Simulation summary

- ZnS (Cm), Re substituting for Zn (site 3 of 5), 1 in 15: LDA (remark: doubtful: the moment doesn't fit the electron count, so bands are partly filled on this k-mesh) net magnetic moment of the simulation cell (spin only) 0.607 μ_B, max. atomic spin moment m_s 0.329 μ_B
- GaAl6P4As3 (R3m), neutral Al vacancy (site 3 of 6), simulation box of 42 atoms: r²SCAN+D4 net magnetic moment of the simulation cell (spin only) 3 μ_B, max. atomic spin moment m_s 0.402 μ_B
- Sr2MnS2F2 (P-4m2), neutral Mn on the Sr site, simulation box of 28 atoms: GGA-PBEsol net magnetic moment of the simulation cell (spin only) 5 μ_B, max. atomic spin moment m_s 4.339 μ_B
- CsBa2Nb3O10 (P4/mmm), neutral O vacancy (site 4 of 4), 32-atom cell: GGA-PBEsol (remark: doubtful: the moment doesn't fit the electron count, so bands are partly filled on this k-mesh) net magnetic moment of the simulation cell (spin only) 1.125 μ_B, max. atomic spin moment m_s 0.125 μ_B
- NaInSe2 (R-3m), Pb substituting for In, 1 in 7: LDA (VWN) (remark: doubtful) net magnetic moment of the simulation cell (spin only) 0.003 μ_B, max. atomic spin moment m_s 0.000 μ_B
- CaGeO3 (C2/c), neutral Ca vacancy (site 2 of 2), 40-atom cell: SOGGA net magnetic moment of the simulation cell (spin only) 2.001 μ_B, max. atomic spin moment m_s 0.518 μ_B
- In4P2AsSb (P3m1), substitutional Ge impurity at the In site (next to 3 P and 1 Sb), substitution level 1/16: r²SCAN+D3(BJ)-ATM (remark: doubtful: the moment doesn't fit the electron count, so bands are partly filled on this k-mesh) net magnetic moment of the simulation cell (spin only) 0.667 μ_B, max. atomic spin moment m_s 0.099 μ_B
- stannite Cu2ZnSiTe4 (I-42m), substitutional Nb impurity at the Si site, substitution level 1/4: GGA-PBEsol (remark: doubtful: the moment doesn't fit the electron count, so bands are partly filled on this k-mesh) net magnetic moment of the simulation cell (spin only) 0.778 μ_B, max. atomic spin moment m_s 0.596 μ_B
- In4Ga2Se5S (P3m1), neutral In vacancy (site 2 of 4), 36-atom cell: LDA (remark: doubtful: the moment doesn't fit the electron count, so bands are partly filled on this k-mesh) net magnetic moment of the simulation cell (spin only) 0.556 μ_B, max. atomic spin moment m_s 0.173 μ_B
- tetragonal SiS2 (I-42d), substitutional Ni impurity at the Si site, substitution level 1/8: r²SCAN net magnetic moment of the simulation cell (spin only) 2 μ_B, max. atomic spin moment m_s 0.967 μ_B
- K2NiPbN6O12 (Fm-3), P substituting for N, 1 in 12: LDA net magnetic moment of the simulation cell (spin only) 4 μ_B, max. atomic spin moment m_s 1.290 μ_B
- LiScTi2O6 (R3), substitutional Bi impurity at the Ti site (6-fold site), substitution level 1/8: GGA-PBEsol net magnetic moment of the simulation cell (spin only) 1 μ_B, max. atomic spin moment m_s 0.138 μ_B
- Na4LiI5 (Immm), neutral I vacancy (site 1 of 3), simulation box of 50 atoms: GGA-PBEsol net magnetic moment of the simulation cell (spin only) 1 μ_B, max. atomic spin moment m_s 0.040 μ_B
- MnPd6Ni (P4/mmm), Cu substituting for Ni, 1 in 4: vdW-DF-cx (remark: doubtful) net magnetic moment of the simulation cell (spin only) 22.92 μ_B
- 2H-YCuO2, substitutional Pb impurity at the Y site, substitution level 1/8: r²SCAN+rVV10 (remark: doubtful) net magnetic moment of the simulation cell (spin only) 0.125 μ_B, max. atomic spin moment m_s 0.017 μ_B
- ZnSnSb2 (I-42d), substitutional Ta impurity at the Zn site, substitution level 1/8: r²SCAN+rVV10 (remark: doubtful: the moment doesn't fit the electron count, so bands are partly filled on this k-mesh) net magnetic moment of the simulation cell (spin only) 1.667 μ_B, max. atomic spin moment m_s 0.927 μ_B
- YHSe2, neutral Se vacancy (4-fold site) in a sheet, simulation box of 32 atoms: GGA-PBEsol (remark: doubtful) net magnetic moment of the simulation cell (spin only) 0.500 μ_B, max. atomic spin moment m_s 0.030 μ_B
- Sc2In3Ga3N8 (P3m1), neutral In vacancy (site 1 of 3), simulation box of 48 atoms: GGA-PBEsol net magnetic moment of the simulation cell (spin only) 3 μ_B, max. atomic spin moment m_s 0.620 μ_B
- Cd3SSe2 (P31m), substitutional As impurity at the Se site (site 2 of 2), substitution level 1/12: MS-B86bl (remark: doubtful) net magnetic moment of the simulation cell (spin only) 0.248 μ_B, max. atomic spin moment m_s 0.052 μ_B
- ferroelectric LiTaO3, substitutional Al impurity at the Ta site, substitution level 1/8: AM05 net magnetic moment of the simulation cell (spin only) 2 μ_B, max. atomic spin moment m_s 0.530 μ_B
- MgH2OCl2 (Pnma), substitutional Se impurity at the Cl site (4-fold site), 12.5% Se doping: LDA (remark: doubtful: the moment doesn't fit the electron count, so bands are partly filled on this k-mesh) net magnetic moment of the simulation cell (spin only) 0.667 μ_B, max. atomic spin moment m_s 0.275 μ_B
- 3R-AgAlO2, substitutional Ni impurity at the Al site, 25% Ni doping: LDA+U net magnetic moment of the simulation cell (spin only) 1 μ_B, max. atomic spin moment m_s 1.136 μ_B
- chalcopyrite AgAlSe2 (I-42d), substitutional Sb impurity at the Se site, substitution level 1/16: r²SCAN+D4 net magnetic moment of the simulation cell (spin only) 1 μ_B, max. atomic spin moment m_s 0.261 μ_B
- double perovskite Sr2CoNbO6 (Fm-3m), substitutional La impurity at the Sr site, substitution level 1/8: GGA-PBEsol (remark: doubtful) net magnetic moment of the simulation cell (spin only) 0.259 μ_B, max. atomic spin moment m_s 0.061 μ_B
- CaHe2ZrF6 (Fm-3m), neutral Zr vacancy, simulation box of 40 atoms: PBEsol+SOC net magnetic moment of the simulation cell (spin only) 3.999 μ_B, largest orbital moment magnitude on any atom 0.049 μ_B
- CsGaSe2 (C2/c), substitutional Bi impurity at the Se site, substitution level 1/16: r²SCAN+rVV10 net magnetic moment of the simulation cell (spin only) 1 μ_B, max. atomic spin moment m_s 0.343 μ_B
- SrCaPb2Te4 (P2/m), substitutional Al impurity at the Pb site (site 1 of 2), substitution level 1/8: vdW-DF (remark: doubtful: the moment doesn't fit the electron count, so bands are partly filled on this k-mesh) net magnetic moment of the simulation cell (spin only) 0.734 μ_B, max. atomic spin moment m_s 0.265 μ_B
- PoSbBr (P3m1), substitutional Sc impurity at the Po site, substitution level 1/9: r²SCAN+D3(BJ) net magnetic moment of the simulation cell (spin only) 1 μ_B, max. atomic spin moment m_s 0.145 μ_B
- galena (PbS) (Fm-3m), Sb substituting for S, 12.5% Sb: TM (remark: doubtful) net magnetic moment of the simulation cell (spin only) 0.172 μ_B, max. atomic spin moment m_s 0.028 μ_B
- LiNi2IO6 (R3), neutral I vacancy, 40-atom cell: PBEsol+SOC (remark: doubtful: the run may have ended in a false, metastable or unconverged electronic or spin state) net magnetic moment of the simulation cell (spin only) 2.986 μ_B
- NaTl2MnCl6 (I4/m), neutral Cl vacancy (next to 1 Mn), 30-atom cell: r²SCAN net magnetic moment of the simulation cell (spin only) 13 μ_B, max. atomic spin moment m_s 4.388 μ_B
- YScIn2N4 (P2/m), neutral In vacancy (site 1 of 2), simulation box of 32 atoms: HLE17 net magnetic moment of the simulation cell (spin only) 3.007 μ_B, max. atomic spin moment m_s 0.372 μ_B